Computed values

Calculations on a two-dimensional (2D) nanosheet of PtSe4 (P21/c) (2-layer stack) with HSE06+D3(BJ) (remark: doubtful) yield a calculated direct gap Eg,dir of 0.733 eV.
With PBEsol, we obtain for Pt substituting for Fe (site 2 of 4) in MnFe4PdNi4 (P4mm) (12.5% Pt) a unit cell dimension a of 2.562 Å, a c-axis lattice parameter of 17.79 Å, an average of the 12 shortest interatomic distances from the doping site of 2.567 Å and a lattice volume change on a per-atom basis of 2.300 %.
Calculations on Rb4O8ICl3 (Imm2) with MACE-MPA-0 (machine-learned potential) yield a volume per atom of 22.3 Å³/atom.
With HSE12s, we obtain for Nb2Co3Cu(110) surface (Ama2) (film thickness 8.5 Å) a DOS near EF (about ±0.2 eV) of 0.421 states/eV per atom, a spin polarisation of the electronic states near the Fermi level of -1.08 % and a largest single-site spin moment (m_max) of 2.432 μB.
Calculations on the (100) surface of CaZnGa3 (I-4m2) (4.2 Å film) with HSE06 yield an E_vac − EF of 3.74 eV.
With LDA, we obtain for CdCN2(110) surface (I-42d) (film thickness 13.8 Å) a VBM depth below vacuum of 6.27 eV.
Calculations on Mg2ScZn9 (C2/m) with PBEsol yield a DOS near EF (about ±0.4 eV) of 0.348 states/eV per atom.
With r2SCAN, we obtain for TiAuZn2(110) surface (F-43m) (film thickness 6.6 Å) a calculated bandgap of 0.00 eV.
Calculations on Sn2Se3 (P-3m1) with rVV10 yield an elastic stiffness constant C33 of 57.30 GPa, an elastic stiffness constant C44 of 8.91 GPa and a ν (Hill average) of 0.351.
Calculations on Sb2TeSeBr2 (Pm) with MACE-MPA-0+D3(BJ) (machine-learned potential) yield a K0 of 20 GPa.
Calculations on the point defect Mo_W in NbW3CN3 (P-6m2) (1 out of 9) with PBEsol yield a substitutional energy of -0.32 eV.
With r2SCAN, we obtain for YSc3C2S2 (P3m1) a unit cell dimension a of 3.516 Å and a c-axis lattice parameter of 12.18 Å.
With r2SCAN, we obtain for a neutral Te-on-Zn antisite in CdZnTe2 (P3m1) (36-atom cell, from the pure elements) a formation energy E_f of 2.69 eV.
Calculations on CuAl2-type Ta2Ni(100) surface (film thickness 12.3 Å) with r2SCAN yield a mean nearest-neighbor separation of 2.529 Å, an extent of the slab's atomic coordinates along the surface normal of 10.71 Å and a shortest interatomic distance d_min of 2.421 Å.
With r2SCAN+rVV10+SOC, we obtain for VW2(001) surface (I4/mmm) (film thickness 4.6 Å) an E_vac − EF of 3.89 eV.
With HSE12+SOC, we obtain for KIrS2(11-20) surface (P-3m1) (film thickness 14.7 Å) a calculated bandgap of 1.81 eV.